{"formula": "Ba2YOsO6", "sg": "Fm-3m", "case": "Hf substituting for Y, 1 in 4", "xc": "revPBE0", "remark": "not the ground state; doubtful", "net spin moment of the cell [μB]": 1}
{"formula": "Mo2STe3", "sg": "Pmm2, No. 25", "case": "neutral S-on-Mo antisite defect (SMo) (site 1 of 4), 24-atom cell", "xc": "rev-vdW-DF2", "remark": "doubtful", "net spin moment of the cell [μB]": 0.234, "largest spin moment on one atom [μB]": 0.094}
{"formula": "BaSi2", "sg": "Pnma, No. 62", "case": "Br on the Si site (BrSi) (site 1 of 3), 1 in 16", "xc": "DFT (PBEsol)", "remark": "doubtful", "net spin moment of the cell [μB]": 0.333, "largest spin moment on one atom [μB]": 0.032}
{"formula": "Al7As6Sb", "sg": "R3m, No. 160", "case": "neutral As vacancy (VAs) (site 5 of 6), 42-atom cell", "xc": "DFT (PBEsol)", "net spin moment of the cell [μB]": 1.001, "largest spin moment on one atom [μB]": 0.057}
{"formula": "AlF5Mn", "sg": "Cmcm, No. 63", "case": "Si on the Al site (SiAl), 1 in 6", "xc": "optPBE-vdW", "net spin moment of the cell [μB]": 29, "largest spin moment on one atom [μB]": 4.452}
{"formula": "FeLi2O4Si", "sg": "Pmn21, No. 31", "case": "Cu on the Fe site (CuFe), 1 in 4", "xc": "DFT (PBEsol)", "net spin moment of the cell [μB]": 13, "largest spin moment on one atom [μB]": 3.463}
{"formula": "S3Se3Te2Zn8", "sg": "P3m1, No. 156", "case": "neutral Zn vacancy (VZn) (site 4 of 8), 48-atom cell", "xc": "DFT (r2SCAN)", "remark": "doubtful: the moment doesn't fit the electron count, so bands are partly filled on this k-mesh", "net spin moment of the cell [μB]": 0.502, "largest spin moment on one atom [μB]": 0.039}
{"formula": "Sr2SnO4", "sg": "P42/ncm", "case": "Au substituting for Sn, 1 in 4", "xc": "r2SCAN+rVV10", "net spin moment of the cell [μB]": 1, "largest spin moment on one atom [μB]": 0.391}
{"formula": "WMoSe3Te", "sg": "P-6m2", "case": "neutral Te-on-W antisite, 48-atom cell", "xc": "DFT (LDA)", "remark": "doubtful", "net spin moment of the cell [μB]": 0.260, "largest spin moment on one atom [μB]": 0.071}
{"formula": "I4Ra", "sg": "P-1, No. 2", "case": "Te on the I site (TeI) (site 2 of 4), 1 in 24", "xc": "r2SCAN+D3(BJ)-ATM", "net spin moment of the cell [μB]": 1, "largest spin moment on one atom [μB]": 0.490}
{"formula": "chalcopyrite As2MgSi", "case": "Rh on the Mg site (RhMg), 1 in 16", "xc": "SCAN+rVV10", "net spin moment of the cell [μB]": 0.996, "largest spin moment on one atom [μB]": 0.442}
{"formula": "AgPS4", "sg": "P-1, No. 2", "case": "neutral S vacancy (VS) (site 2 of 4), 36-atom cell", "xc": "r2SCAN+D3(BJ)", "remark": "doubtful: the moment doesn't fit the electron count, so bands are partly filled on this k-mesh", "net spin moment of the cell [μB]": 1, "largest spin moment on one atom [μB]": 0.117}
{"formula": "Fe8Al", "sg": "I4/mmm", "case": "neutral Al-on-Fe antisite (next to 2 Al and 12 Fe), 27-atom cell", "xc": "DFT (PBEsol)", "remark": "doubtful", "net spin moment of the cell [μB]": 44.87}
{"formula": "FeO4V2", "sg": "Fd-3m, No. 227", "case": "Au on the Fe site (Au_Fe), 1 in 4", "xc": "HISS", "net spin moment of the cell [μB]": 3, "largest spin moment on one atom [μB]": 4.044}
{"formula": "GaAl6BN8", "sg": "F-43m", "case": "neutral Al vacancy, 32-atom cell", "xc": "r2SCAN+SOC", "net spin moment of the cell [μB]": 3, "largest spin moment on one atom [μB]": 0.554, "largest orbital moment on one atom, in size [μB]": 0.000}
{"formula": "O7Si2Y2", "sg": "P21/m, No. 11", "case": "Br on the O site (BrO) (site 3 of 5), 1 in 28", "xc": "DFT (r2SCAN)", "net spin moment of the cell [μB]": 1, "largest spin moment on one atom [μB]": 0.058}
{"formula": "K5AuO2Te", "sg": "P4/mmm", "case": "Mg substituting for Au, 1 in 4", "xc": "EV93", "net spin moment of the cell [μB]": 1.002, "largest spin moment on one atom [μB]": 0.026}
{"formula": "Al7As8Cd2GeS2", "sg": "Cm, No. 8", "case": "far pair", "xc": "TM", "remark": "doubtful", "net spin moment of the cell [μB]": 0.170, "largest spin moment on one atom [μB]": 0.047}
{"formula": "S3Ti", "sg": "P21/m, No. 11", "case": "Co on the Ti site (CoTi), 12.5% Co", "xc": "DFT (LDA)", "remark": "doubtful: the moment doesn't fit the electron count, so bands are partly filled on this k-mesh", "net spin moment of the cell [μB]": 0.745, "largest spin moment on one atom [μB]": 0.422}
{"formula": "K2MgCl2I2", "sg": "I4/mmm", "case": "neutral Mg vacancy, 35-atom cell", "xc": "DFT (LDA)", "net spin moment of the cell [μB]": 1.96, "largest spin moment on one atom [μB]": 0.391}
{"formula": "CaGe2O5", "sg": "P-1, No. 2", "case": "B on the Ge site (BGe) (site 1 of 3), 1 in 8", "xc": "DFT (PBEsol)", "net spin moment of the cell [μB]": 1, "largest spin moment on one atom [μB]": 0.410}
{"formula": "Hf3N6VZr2", "sg": "P4mm, No. 99", "case": "neutral N vacancy (Vac_N) (site 4 of 6), 48-atom cell", "xc": "hybrid DFT (HSE06)", "remark": "not the ground state; doubtful", "net spin moment of the cell [μB]": 9.223}
{"formula": "C2N2PbS2", "sg": "C2/c, No. 15", "case": "neutral C vacancy (VC), 28-atom cell", "xc": "r2SCAN+rVV10", "net spin moment of the cell [μB]": 2, "largest spin moment on one atom [μB]": 0.588}
{"formula": "Cr2Hf3Mn7", "sg": "C2/m, No. 12", "case": "neutral Hf vacancy (VHf) (16-fold site), 36-atom cell", "xc": "DFT (PBEsol)", "remark": "doubtful", "net spin moment of the cell [μB]": 0.000}
{"formula": "perovskite KVF3", "sg": "Pm-3m", "case": "Sr substituting for K, 1 in 8", "xc": "vdW-DF-C09", "remark": "not the ground state", "net spin moment of the cell [μB]": 24.93, "largest spin moment on one atom [μB]": 2.748}
{"formula": "Al2PAs", "sg": "Pca21", "case": "S substituting for As, 1 in 8", "xc": "DFT (PBEsol)", "net spin moment of the cell [μB]": 0.927, "largest spin moment on one atom [μB]": 0.106}
{"formula": "bridgmanite (MgO3Si)", "case": "As on the O site (AsO) (4-fold site), 1 in 24", "xc": "r2SCAN+SOC", "net spin moment of the cell [μB]": 0.999, "largest spin moment on one atom [μB]": 0.388, "largest orbital moment on one atom, in size [μB]": 0.016}
{"formula": "Cl2IK", "sg": "R-3m, No. 166", "case": "neutral native I interstitial (I_i), 28-atom cell", "xc": "DFT (PBEsol)", "net spin moment of the cell [μB]": 1, "largest spin moment on one atom [μB]": 0.442}
{"formula": "F6Rb3Rh", "sg": "P-1, No. 2", "case": "neutral Rb vacancy (VRb) (6-fold site), 30-atom cell", "xc": "GAM", "net spin moment of the cell [μB]": 1, "largest spin moment on one atom [μB]": 0.281}
{"formula": "Cu3FeS4", "sg": "I-42m, No. 121", "case": "Ni on the Fe site (NiFe), 1 in 4", "xc": "hybrid DFT (HSE06)", "net spin moment of the cell [μB]": 10, "largest spin moment on one atom [μB]": 3.525}
{"formula": "Cs2Hg3Se4", "sg": "C2/m, No. 12", "case": "neutral native Cs interstitial (Cs_i), 36-atom cell", "xc": "DFT (r2SCAN)", "remark": "doubtful: the moment doesn't fit the electron count, so bands are partly filled on this k-mesh", "net spin moment of the cell [μB]": 0.750, "largest spin moment on one atom [μB]": 0.162}
{"formula": "AtNTh", "sg": "P4/nmm, No. 129", "case": "neutral Th vacancy (VTh), 24-atom cell", "xc": "rVV10", "remark": "doubtful: the moment doesn't fit the electron count, so bands are partly filled on this k-mesh", "net spin moment of the cell [μB]": 2.665, "largest spin moment on one atom [μB]": 0.308}